At the HSE06 hybrid DFT level, Cd₃SSe₂TeZn (#1) (remark: doubtful: it includes the strain energy of another functional's geometry) shows an E_mix (ref. Zn₄SSe₂Te and Cd₄SSe₂Te, both I-4) of 4.454 meV/atom.